Simulation summary

| compound | system | method | remark | s-like net spin within the atom's PAW radius [electrons] | p-electron spin moment of the atom within its PAW sphere [electrons] |
|---|---|---|---|---|---|
| underdense amorphous InGaZnO$_4$ of density 5.24 g/cm³ | O atom (neighbours Ga at 1.83 Å (which has 4 O), Ga at 1.87 Å (3 O), In at 2.34 Å (5 O); 2.72 Å from the defect) at an O vacancy (charge +1; the missing O was bonded to 2 Ga and 1 Zn; nearest metals Ga at 1.8 Å, Zn at 2.1 Å, Ga at 2.7 Å, Zn at 3.1 Å and Zn at 3.6 Å) | r²SCAN | a learned potential made the glass; this form is never the stable one in HSE06 | 0.007 | 0.042 |